{"compound": "La/H co-doped o-HfO2 (nonpolar Pbcn, La on 6.25% of cation sites, H on 3.12% of anion sites)", "system": "fully relaxed Hf30La2O62H2 supercell, one special quasi-random structure", "method": "DFT (r2SCAN)", "remark": "not checked against measurements", "shortest axis of the pseudocubic unit cell [Å]": 4.954, "bpc (apc ≤ bpc ≤ cpc) [Å]": 5.238, "pseudocubic long-axis length [Å]": 5.737}
{"compound": "bare Pt(111) substrate", "system": "ordered monolayer of the sulfonic acid C18H38O3S (R-SO3H → RSO3* + ½ H2, R = octadecyl)", "method": "r2SCAN+rVV10 on rev-vdW-DF2 geometries", "remark": "this kind of calculation missed its lab check; at one density or more, includes a rearrangement of the surface", "optimal packing density among 3.75, 4.28 and 5 (lowest energy per molecule) [molecules/nm²]": 4.28}
{"compound": "one Ta interstitial in carbon-doped oxide (SiCOH) with one in four bridges being CH2", "system": "charge +3, Fermi level at the gap centre, ⟨lowest-energy site⟩ averaged over the simulation cells", "method": "HSE06 on r2SCAN geometries", "remark": "not checked against measurements; the glass is a bond-switching model", "dissolution energy with respect to a free Ta atom [eV]": 0.46}
{"compound": "indium zinc oxide (amorphous, 1 In per 2 Zn)", "system": "O atom (bonded to 3 In; 3.68 Å from the defect) at interstitial H (charge +1; as a hydroxyl; nearest metals Zn at 2.5 Å, Zn at 2.5 Å, Zn at 2.7 Å, Zn at 2.7 Å and In at 2.8 Å)", "method": "DFT (r2SCAN)", "remark": "such values missed their lab check; a learned potential made the glass; the sign means little, as η is near 1", "C_Q (e²qQ/h) of ¹⁷O [MHz]": -5.57, "EFG asymmetry parameter η": 0.91}
{"compound": "the reaction Al(C2H5)3* → Al(C2H5)2* + C2H5* on Al/Cu-terminated θ-CuAl2(101)", "method": "harmonic transition-state theory on optB88-vdW//rev-vdW-DF2", "remark": "the same calculation in rev-vdW-DF2 missed its lab check on barriers; it probably has a faster way to split; no saddle, as the path falls straight to the products", "log10(k1/s⁻¹), forward step, T = 200 °C": 11.0, "log10(k1/s⁻¹), forward step, T = 300 °C": 11.2, "log10(k1/s⁻¹), forward step, T = 400 °C": 11.3, "base-10 logarithm of the per-site reverse rate constant in s⁻¹ at 300 °C and unit coverages": 7.5, "log10 γ at 300 °C, γ = reaction probability per gas-surface collision": 0.0}
{"compound": "Bi diffusion along the coincidence interface of Cu(111) with Ru(0001)", "system": "13:12 coincidence cell, rotation angle 16.1°, Ru strained by -2.7% and -2.7%", "method": "RPBE", "remark": "the same calculation in r2SCAN missed its lab check; an idealized interface", "E_seg relative to the most stable bulk Cu site (negative = bound) [eV]": -0.57}
{"compound": "the gas-phase dissociative electron attachment e⁻ + WOCl4(thf) → WOCl3(thf)⁻ + Cl", "system": "thf: tetrahydrofuran", "method": "B2GP-PLYP-D3(BJ)//ωB97X-D3(BJ)", "remark": "not checked against measurements; a ground state's spin is unsure", "Eth (thermochemical, 0 K) [eV]": 1.30}
{"compound": "hydroxylated MgO(111) at a bridging-OH coverage of 13.1 per nm²", "system": "gain peak (mostly the C-H stretch of CH3 bonded to N; the 3rd highest in wavenumber of 3 such) in the infrared difference spectrum (after less before, reacting groups only, field normal to the surface, 20 cm-1 line width) of the step O-H* + Hf(NMe2)4 → O-Hf(NMe2)3* + HNMe2, cell area 0.9 nm²", "method": "r2SCAN+rVV10", "remark": "not checked against measurements; the product may have lower forms", "gain in integrated IR intensity per cell, taken as that of one line of matching height [km/mol]": 8.5}
{"compound": "reconstructed OH-terminated a-Al2O3 surface", "system": "recoil ejection of Al(OH) from the surface, simulated at 0 K in a 1.11 nm² cell, one trajectory: Al(OH) (3 Al-O bonds to the surface, Al 1.63 Å below the highest atom) kicked as a whole along the outward normal with 17.14 eV, the departing fragment being the kicked atoms plus any ligands held on them, less any that have broken away", "method": "r2SCAN molecular dynamics", "remark": "a learned potential made the glass", "Δz(t = 83.8 fs) of the outgoing fragment [Å]": 3.51}
{"compound": "gallium zinc oxide (amorphous, 1 Ga per 5 Zn)", "system": "O atom (bonded to 1 Ga and 3 Zn; 2.90 Å from the defect) at an O vacancy (charge +2; the missing O was bonded to 2 Ga and 1 Zn; nearest metals Ga at 1.9 Å, Zn at 2.2 Å, Zn at 3.3 Å, Zn at 3.5 Å and Zn at 3.5 Å)", "method": "DFT (r2SCAN)", "remark": "such values missed their lab check; a learned potential made the glass; includes a lasting rearrangement of the glass", "C_Q (e²qQ/h) of ¹⁷O [MHz]": 4.12, "EFG asymmetry parameter η": 0.72}
{"compound": "wurtzite GaN", "space_group": "P63mc", "system": "F on N's site next to In on Ga's site, charge +2, Cs symmetry", "method": "PBEsol at r2SCAN's lattice", "average F–Ga bond length (3 bonds of the defect F, 72-site supercell, single k-point) [Å]": 2.190}
{"compound": "amorphous phase of In-Ga-Zn-O with 1:3:6 cation stoichiometry", "system": "Zn atom (bonded to 4 O; 3.96 Å from the defect) at an O vacancy holding two H (charge 0; as two H on metals; the missing O was bonded to 2 Ga and 1 Zn; nearest metals Ga at 1.8 Å, Ga at 1.9 Å, Zn at 2.5 Å, Ga at 2.6 Å and Zn at 3.2 Å)", "method": "DFT (r2SCAN)", "remark": "not checked against measurements; a learned potential made the glass; with the core hole its sign may differ", "Zn 1s binding energy shift in the initial-state approximation, relative to the Zn mean in the pristine film [eV]": 0.22, "Zn 1s binding energy shift without final-state effects, relative to the same atom in the absence of the defect [eV]": 0.05}
{"compound": "indium zinc oxide (amorphous, 1 In per 1 Zn)", "system": "O atom (bonded to 1 In and 2 Zn; 3.00 Å from the defect) at interstitial H (charge -1; as H on metal; nearest metals Zn at 1.6 Å, In at 2.0 Å, Zn at 2.4 Å, Zn at 2.7 Å and Zn at 3.1 Å)", "method": "DFT (r2SCAN)", "remark": "not checked against measurements; a learned potential made the glass; usually not the lowest form at this charge; includes a lasting rearrangement of the glass; without the cell's charged background, about 0.2 eV higher per unit of positive charge; with the core hole its sign may differ", "O 1s binding energy shift in the initial-state approximation, relative to the O mean in the pristine film [eV]": -0.45, "O 1s binding energy shift without final-state effects, relative to the same atom in the absence of the defect [eV]": 0.02}
{"compound": "polar orthorhombic (Pca21) Hf0.5Zr0.5O2 with Y on 6.25% of the cation sites and P on 6.25% of the cation sites", "system": "stress-free, one quasi-random Hf14Zr14Y2P2O64 cell", "method": "r2SCAN+rVV10", "average QTAIM atomic charge of Y [e]": 2.25, "average QTAIM atomic charge of Hf [e]": 2.72, "average QTAIM atomic charge of Zr [e]": 2.69, "average QTAIM atomic charge of P [e]": 3.84, "average QTAIM atomic charge of O [e]": -1.37}
{"compound": "V_N + 2H defect close to the interface of Si3N4 on the polar faces of Al0.25Ga0.75N", "system": "within Al0.25Ga0.75N at 1.4 Å from interface 1, formed by Si3N4 and the metal-polar (0001) surface of Al0.25Ga0.75N", "method": "DFT (r2SCAN)", "remark": "one site in one model; not checked against measurements", "energy released on binding 2 free H atoms at constant charge -1 [eV]": 4.08}
{"compound": "cleavage of Hf–O in Hf(OH)3–OY(OH)2(H2O) by HF and H3O⁺ (aq.), doped or mixed HfO2 cluster model", "system": "3 extra explicit H2O, [preassociated etchant] = 1 M, via initial coordination of the entering group to the metal", "method": "ωB97M-V/C-PCM//B3LYP-D4", "remark": "this method missed its lab check; in ωB97M-V/SMD it lies below a neighboring minimum, so is no barrier from that side; includes the metal's uptake of water; the metal may hold too few waters; forms with a further bridge, which can be much lower, were left out", "ΔG of TS2 vs. separated reactants (H transfer, 25 °C) [kJ/mol]": -247.1, "Gibbs free energy of TS3 (Hf-O bond cleavage) relative to the separated reactants at 25 °C [kJ/mol]": -241.2}
{"compound": "Fe", "space_group": "Im-3m", "system": "in shear on (123) along [11-1], other stresses relaxed", "method": "DFT (r2SCAN)", "remark": "the same calculation in PBEsol missed its lab check; functionals differ widely for this metal", "theoretical shear strength at the first true-stress peak [GPa]": 7.60}
{"compound": "Zr_i in a-SiN:H ([H] = 20 at.%)", "system": "total cell charge +4, mean over cells of the lowest-energy site", "method": "DFT (r2SCAN)", "remark": "the glass is a bond-switching model", "net Bader charge of Zr [e]": 2.44, "net spin moment [μ_B]": 0.0}
{"compound": "B20 RuSi", "system": "Pt interstitial defect", "method": "hybrid DFT (HSE06)", "remark": "a lower state may be missing; a charge may not be stable; a further charge may be stable; this method missed its lab check", "most positive stable charge [e]": 1, "lowest value of q among the stable charge states [e]": -2}
{"compound": "fluorinated tetragonal (rutile) GeO2(110) with surface densities of 5.6 nm⁻² terminal F and 5.6 nm⁻² bridging F", "system": "etch step *GeF + HCl(g) → *GeF-Cl + H (on 1 O) (HCl splitting its H-Cl bond), 1.07 nm² surface cell", "method": "r2SCAN+rVV10", "remark": "not checked against measurements; sensitive to the slab's thickness", "energy of adsorption before reaction (negative = favourable) [eV]": -0.28}
{"compound": "fluorine-on-oxygen substitutional defect in amorphous indium-gallium-zinc oxide (In:Ga:Zn molar ratio of 3:2:1)", "system": "site: O, original bond lengths: O–Ga 1.98 and 2.11 Å, O–In 2.12 and 2.19 Å", "method": "DD-PBE0", "remark": "a learned potential made the glass; not checked against measurements; one site in one model", "Fermi level, counted upwards from the conduction band minimum, at which the ion takes two electrons and parts into a neutral O vacancy and a distant ion (charge +1) [eV]": 0.22}
{"compound": "ferroelectric LiNbO3", "space_group": "R3c", "system": "Sr on Li's site", "method": "DFT (r2SCAN)", "remark": "this charge state isn't settled", "nearest-neighbor Sr-O distance (charge state 0) [Å]": 2.26, "off-center displacement of Sr (charge state 0) [Å]": 0.45}
{"compound": "CaMgSi2O6 glass", "system": "reaction Mg-O + NH3 → Mg-NH2 + H-O of one molecule with one Mg-O bond, one 1.99-Å bond chosen as typical, the Mg under attack bonded to 5 O, the departing O to 1 Si, 1 Mg and 1 Ca at 101° and 114° to that bond", "method": "PBE0-D3(BJ) on r2SCAN+rVV10 geometries", "remark": "a learned potential made the glass", "calculated band gap Eg at Γ of the pristine host (no molecule present) [eV]": 6.39, "calculated Eg(Γ) of the cell in the reactant complex [eV]": 6.33}
{"compound": "rhombohedral BaTiO3", "space_group": "R3m", "system": "interstitial Pd", "method": "DD-RSH-CAM", "nearest-neighbor Pd-O distance (charge state +4) [Å]": 1.94, "nearest-neighbor Pd-O distance (charge state +2) [Å]": 1.98, "nearest-neighbor Pd-O distance (charge state +1) [Å]": 2.14, "nearest-neighbor Pd-O distance (charge state 0) [Å]": 1.98}